{"compound": "tetragonal barium yttrium tantalate", "method": "r2SCAN", "phonon free energy at 50 K [meV atom⁻¹]": 52, "phonon free energy at 100 K [meV atom⁻¹]": 49, "phonon free energy at 200 K [meV atom⁻¹]": 35, "phonon free energy at 298 K [meV atom⁻¹]": 12, "phonon free energy at 600 K [meV atom⁻¹]": -97, "phonon free energy at 1000 K [meV atom⁻¹]": -299}
{"compound": "TiFeCoAl", "space_group": "F-43m", "method": "r2SCAN", "phonon free energy at 50 K [meV atom⁻¹]": 52, "phonon free energy at 100 K [meV atom⁻¹]": 51, "phonon free energy at 200 K [meV atom⁻¹]": 43, "phonon free energy at 298 K [meV atom⁻¹]": 26, "phonon free energy at 600 K [meV atom⁻¹]": -66, "phonon free energy at 1000 K [meV atom⁻¹]": -245}
{"compound": "Na5MnO4", "space_group": "Pmn2_1", "method": "r²SCAN+U", "phonon free energy at 50 K [meV atom⁻¹]": 51, "phonon free energy at 100 K [meV atom⁻¹]": 49, "phonon free energy at 200 K [meV atom⁻¹]": 38, "phonon free energy at 298 K [meV atom⁻¹]": 17, "phonon free energy at 600 K [meV atom⁻¹]": -84, "phonon free energy at 1000 K [meV atom⁻¹]": -275}
{"compound": "SrAg5", "space_group": "P6/mmm", "method": "r2SCAN", "phonon free energy at 50 K [meV atom⁻¹]": 17, "phonon free energy at 100 K [meV atom⁻¹]": 9, "phonon free energy at 200 K [meV atom⁻¹]": -21, "phonon free energy at 298 K [meV atom⁻¹]": -64, "phonon free energy at 600 K [meV atom⁻¹]": -238, "phonon free energy at 1000 K [meV atom⁻¹]": -529}
{"compound": "CaY2O4", "space_group": "Cmcm", "method": "r2SCAN", "phonon free energy at 50 K [meV atom⁻¹]": 56, "phonon free energy at 100 K [meV atom⁻¹]": 54, "phonon free energy at 200 K [meV atom⁻¹]": 44, "phonon free energy at 298 K [meV atom⁻¹]": 26, "phonon free energy at 600 K [meV atom⁻¹]": -68, "phonon free energy at 1000 K [meV atom⁻¹]": -249}
{"compound": "strontium hydroxide iodide (Sr(OH)I)", "space_group": "Pnma", "method": "r2SCAN", "phonon free energy at 50 K [meV atom⁻¹]": 96, "phonon free energy at 100 K [meV atom⁻¹]": 91, "phonon free energy at 200 K [meV atom⁻¹]": 71, "phonon free energy at 298 K [meV atom⁻¹]": 42, "phonon free energy at 600 K [meV atom⁻¹]": -82, "phonon free energy at 1000 K [meV atom⁻¹]": -300}
{"compound": "thallium metaphosphate (TlPO3)", "space_group": "P2_1/c", "method": "r2SCAN", "phonon free energy at 50 K [meV atom⁻¹]": 78, "phonon free energy at 100 K [meV atom⁻¹]": 73, "phonon free energy at 200 K [meV atom⁻¹]": 56, "phonon free energy at 298 K [meV atom⁻¹]": 31, "phonon free energy at 600 K [meV atom⁻¹]": -78, "phonon free energy at 1000 K [meV atom⁻¹]": -274}
{"compound": "BaGeIrO6", "space_group": "P312", "method": "r2SCAN", "phonon free energy at 50 K [meV atom⁻¹]": 68, "phonon free energy at 100 K [meV atom⁻¹]": 65, "phonon free energy at 200 K [meV atom⁻¹]": 55, "phonon free energy at 298 K [meV atom⁻¹]": 37, "phonon free energy at 600 K [meV atom⁻¹]": -52, "phonon free energy at 1000 K [meV atom⁻¹]": -226}